{"compound": "Sr3Ru2O9", "space_group": "P-1, no. 2", "method": "DFT-r2SCAN", "calculated Kane energy of the transition across the least direct gap [eV]": 0.00}